DFT results

At the r2SCAN with semicore states level, an O atom (bonded to 3 In at 2.04 to 2.15 Å) in amorphous In-Zn oxide (In:Zn = 5:1) (defect-free, quenched sample 4) (remark: such values missed their lab check; a learned potential made the glass) shows a C_Q(¹⁷O) of 5.31 MHz.
At the LAK on r2SCAN geometries level, an O atom (bonded to 3 Ga; 3.67 Å from the defect) at an O vacancy (charge +2; the missing O was bonded to 3 Ga; nearest metals Ga at 2.0 Å, Ga at 2.0 Å, Ga at 2.3 Å, Ga at 2.8 Å and Ga at 3.0 Å) in amorphous In-Ga oxide (In:Ga = 1:5) (remark: such values missed their lab check; a learned potential made the glass) shows a C_Q(¹⁷O) of 4.71 MHz.